Calculated properties

When a (010) slab of Cs<sub>2</sub>TlSb (Imm2, no. 44) (9.4 Å slab) is calculated with GGA-PBEsol, the specific surface energy is 0.23 J m-2.
We ran HSE on a (010) slab of ordered Cd<sub>0.2</sub>Zn<sub>0.8</sub>Te (Cm, no. 8) (8.7 Å slab) and found that its calculated electronic band gap is 2.55 eV.
We ran HSE on the point defect Si<sub>As</sub> (site 2 of 5) in In<sub>4</sub>Al<sub>3</sub>P<sub>2</sub>As<sub>5</sub> (P1, no. 1) (1 out of 10) and found that its calculated widest DOS gap near the Fermi level E<sub>F</sub> is 1.177 eV and its calculated energy separation between the highest filled and lowest empty states is 0.000 eV.
We ran GGA-PBEsol on La<sub>2</sub>OS<sub>2</sub> (Cmc2<sub>1</sub>, no. 36) (remark: doubtful) and found that its directional harmonic mean hole mass ⟨1/m<sub>h</sub>*⟩⁻¹ is 1.282 m0.
We ran r²SCAN on Li<sub>7</sub>Mg<sub>5</sub>Ni<sub>4</sub>Ag<sub>2</sub> (Cm, no. 8) and found that its cell volume per atom is 15.1 Å^3/atom.
When a (001) slab of NiCuAl (Cmcm, no. 63) (9.5 Å slab) is calculated with HSE, the calculated electronic band gap is 0.00 eV.
When Na substituting for Nb in NbRh3 (Pm-3m) (12.5% Na) is calculated with MS-B86bl, the DOS within ~0.4 eV of E<sub>F</sub> is 0.637 states/eV per atom.
When a neutral Fr vacancy (next to 1 Au and 5 Cl) in Fr4AuCl3 (Cmmm) (32-atom cell) is calculated with CAM-B3LYP, the calculated widest DOS gap near the Fermi level E<sub>F</sub> is 3.528 eV, the net magnetic moment of the simulation cell (spin only) is 1 μB and the largest atomic spin magnetic moment is 0.452 μB.
We ran r²SCAN on the point defect Cl_O (site 4 of 6) in Ca2LaRuO6 (Pc) (1 in 24) (remark: not the ground state) and found that its unit-cell edge length a is 5.621 Å, its b lattice parameter is 5.937 Å, its c is 9.907 Å, its d<sub>avg</sub> (doped site to nearest atom) is 2.345 Å and its atomic volume change ΔΩ/Ω<sub>0</sub> is 2.614 %.
We ran HSE on Ti<sub>8</sub>Al<sub>2</sub>C<sub>3</sub>N<sub>3</sub> (P3m1, no. 156) and found that its DOS within ~0.4 eV of E<sub>F</sub> is 0.327 states/eV per atom.
When the (110) surface of Ni2CuAl3 (P4/mmm) (6.1 Å film) is calculated with GGA-PBEsol, the vacuum work function is 4.74 eV.
We ran PET-OMat-S (machine-learned potential) on Ga substituting for Al in Cu2Sb-type MnAlGe (P4/nmm) (1 in 8) and found that its substitutional energy is 0.28 eV.
We ran GGA-PBEsol on the point defect Ti<sub>Ag</sub><sup>0</sup> in Ti<sub>3</sub>Ag<sub>2</sub> (I4/mmm, no. 139) (25-atom simulation cell) and found that its DOS within ~0.4 eV of E<sub>F</sub> is 1.172 states/eV per atom.
When a sheet of HfZrS3Te (Pm) (1 layer) is calculated with HSE06+D3, the calculated electronic band gap is 0.60 eV.
We ran PET-OMAD-S (machine-learned potential) on the point defect Cd<sub>Ga</sub> in AuGa<sub>2</sub> (I4/mmm, no. 139) (-1% biaxial strain in the (001) plane, 1/16 doping) and found that its substitutional energy is 0.20 eV.
We ran r²SCAN on Te substituting for S (site 1 of 5) in 15R-ZnS (R3m) (1 in 15) and found that its unit-cell edge length a is 3.841 Å, its c is 47.23 Å, its mean distance between the dopant and its 4 nearest neighbours is 2.570 Å and its atomic volume change ΔΩ/Ω<sub>0</sub> is 2.705 %.